Simulation summary

r2SCAN+U gives Cl6 Cr1 Cs2 [Fm-3m, No. 225] a crystal density of 3.25 g cm⁻³ and a decomposition energy (negative if stable) of 59 meV/atom. r²SCAN gives Ba1 Ir2 Si2 [I4/mmm, No. 139] a crystal density of 9.35 g cm⁻³, a decomposition energy (negative if stable) of 57 meV/atom, a cohesion energy of 6.03 eV atom⁻¹ and a DOS at EF of 0.20 per eV per atom. GGA-PBE predicts that L21 Fe2TaAl has a crystal density of 10.29 g cm⁻³, a decomposition energy (negative if stable) of -160 meV/atom and a cohesion energy of 5.80 eV atom⁻¹. rev-vdW-DF2 gives tin(II) sulfide [Ama2, No. 40] a crystal density of 5.14 g cm⁻³ and a decomposition energy (negative if stable) of 14 meV/atom. Experiment gives SnS (Pnma) a density of 5.08 g/cm³ (288 to 298 K). r2SCAN+U gives Na2 Ni1 O4 Tc1 [P2/m, No. 10] a crystal density of 5.16 g cm⁻³ and a decomposition energy (negative if stable) of 5 meV/atom. r²SCAN predicts that Gd3 P4 Pd7 [C2/m, No. 12] has a crystal density of 9.43 g cm⁻³, a decomposition energy (negative if stable) of 7 meV/atom, a cohesion energy of 4.92 eV atom⁻¹ and a DOS at EF of 0.56 per eV per atom. r²SCAN gives PX-phase lead titanium oxide a crystal density of 6.84 g cm⁻³, a decomposition energy (negative if stable) of 5 meV/atom and a cohesion energy of 5.74 eV atom⁻¹. Experiment gives PbTiO3 (macedonite, tetragonal, P4mm) a density of 7.82 g/cm³ (natural mineral). GGA-PBE gives La1 Mg1 Zn1 [P-62m, No. 189] a crystal density of 4.98 g cm⁻³, a cohesion energy of 2.55 eV atom⁻¹ and a DOS at EF of 0.97 per eV per atom. r²SCAN gives Cd1 Ru1 Sn4 [I4/mcm, No. 140] a crystal density of 8.55 g cm⁻³, a decomposition energy (negative if stable) of 52 meV/atom, a cohesion energy of 3.44 eV atom⁻¹ and a DOS at EF of 0.22 per eV per atom. r2SCAN+rVV10 predicts that Cu3 S4 V1 [I-42m, No. 121] has a crystal density of 4.39 g cm⁻³, a decomposition energy (negative if stable) of 76 meV/atom and a cohesion energy of 4.33 eV atom⁻¹. In experiments on Cu3 S4 V1 (sulvanite, P-43m), the density is 3.92 g/cm³ (calculated from unit cell, X-ray). r2SCAN+rVV10 gives rubidium tetrachloromanganate(II) [I4/mmm, No. 139] a crystal density of 3.04 g cm⁻³, a decomposition energy (negative if stable) of -2 meV/atom and a cohesion energy of 3.56 eV atom⁻¹. Experimentally, Rb2MnCl4 (I4/mmm) has a density of 2.97 g/cm³ (K2NiF4 type, immersion). r²SCAN predicts that orthorhombic Pt3Si has a crystal density of 17.16 g cm⁻³, a decomposition energy (negative if stable) of 72 meV/atom, a cohesion energy of 5.96 eV atom⁻¹ and a DOS at EF of 0.23 per eV per atom. As measured, it has a density of 17.19 g/cm³ (β, CFe3 type). r2SCAN+rVV10 predicts that Br5 In1 Yb2 [I4/mcm, No. 140] has a crystal density of 6.31 g cm⁻³, a decomposition energy (negative if stable) of 64 meV/atom and a cohesion energy of 3.61 eV atom⁻¹. r²SCAN gives B6 Li1 Y2 [P2/m, No. 10] a crystal density of 4.22 g cm⁻³, a decomposition energy (negative if stable) of 87 meV/atom, a cohesion energy of 5.72 eV atom⁻¹ and a DOS at EF of 0.27 per eV per atom. r2SCAN+U gives K1 Mn1 O4 V1 [P-3, No. 147] a crystal density of 3.06 g cm⁻³. r²SCAN predicts that S1 Se1 U1 [P4/nmm, No. 129] has a crystal density of 8.47 g cm⁻³ and a cohesion energy of 5.29 eV atom⁻¹. r²SCAN predicts that rock salt strontium sulphide has a crystal density of 3.60 g cm⁻³ and a cohesion energy of 4.84 eV atom⁻¹. Experimentally, it has a density of 3.7 g/cm³ (NaCl type) and a cohesive energy of 212 kcal/mol (0 K). GGA-PBE predicts that As4 Ta5 [I4/m, No. 87] has a crystal density of 11.87 g cm⁻³, a decomposition energy (negative if stable) of -24 meV/atom, a cohesion energy of 6.36 eV atom⁻¹ and a DOS at EF of 0.33 per eV per atom. r²SCAN predicts that Hf1 O6 Sn2 [Pnnm, No. 58] has a crystal density of 7.70 g cm⁻³, a decomposition energy (negative if stable) of 17 meV/atom and a cohesion energy of 5.82 eV atom⁻¹. r²SCAN gives Cd2 P2 Yb1 [P-3m1, No. 164] a crystal density of 7.00 g cm⁻³, a decomposition energy (negative if stable) of -56 meV/atom, a cohesion energy of 2.91 eV atom⁻¹ and a DOS at EF of 0.02 per eV per atom. r2SCAN+rVV10 predicts that Fr2GeRnF6 [I4/mmm] has a crystal density of 6.19 g cm⁻³ and a decomposition energy (negative if stable) of 35 meV/atom. r²SCAN gives F6 Pd1 Sn1 [R-3, No. 148] a crystal density of 5.00 g cm⁻³, a decomposition energy (negative if stable) of -59 meV/atom and a cohesion energy of 3.81 eV atom⁻¹. r2SCAN+U gives O6 Sc1 Y3 [R-3, No. 148] a crystal density of 4.80 g cm⁻³. r2SCAN+U predicts that As1 Fe1 Li1 O5 [P-1, No. 2] has a crystal density of 4.25 g cm⁻³ and a decomposition energy (negative if stable) of 92 meV/atom.